{"compound": "trigonal LaTaSbO6", "space_group": "P312, trigonal", "method": "LAK", "remark": "doubtful: it includes the strain energy of another functional's geometry", "formation enthalpy [eV per atom]": -2.81}